When Rh(hfac)(CO)2* → Rh(hfac)(CO)* + CO* on Rh(211) with 5.6 O atoms nm⁻² preadsorbed (1.78 nm² cell, hfac: hexafluoroacetylacetonate) is calculated with rev-vdW-DF2 (remark: this method missed its lab check on clean surfaces' barriers), the activation barrier from the adsorbed reactant is 0.21 eV and the energy of the transition state relative to the gas-phase reactant is -1.92 eV. When SiH2Cl2* → SiH2Cl* + Cl* on Si-terminated Mo3Si(110) with 8.9 Cl nm⁻² preadsorbed (1.35 nm² cell) is calculated with RPBE//rev-vdW-DF2 (remark: it may split as it lands; the layer rearranges into a higher form than its reference, and a lower one may exist; DFT didn't follow the whole path; the reactant is unbound in this method, so this means little), the activation barrier from the adsorbed reactant is 4.31 eV. We ran RPBE//rev-vdW-DF2 on the reaction Cu(acac)2* → Cu(CH3C(O)CHC(CH2)O)(acac)* + H* on Al-terminated θ-CuAl2(001) (acac: acetylacetonate) (remark: the surface itself rearranges; it probably has a faster way to split) and found that its activation barrier from the adsorbed reactant is 0.87 eV. When the reaction Ru(hfac)2(CO)2* → Ru(CF3C(O)CC(CF3)O)(hfac)(CO)2* + H* on Ru(0001) precovered with 23.9 B per nm² (1.59 nm² cell, hfac: hexafluoroacetylacetonate) is calculated with rev-vdW-DF2 (remark: this method missed its lab check on clean surfaces' barriers; the barrier may be too high, as the path starts above the reactants' lowest state; the search may have missed a lower arrangement of the layer), the activation barrier from the adsorbed reactant is 1.35 eV and the energy of the transition state relative to the gas-phase reactant is 0.16 eV.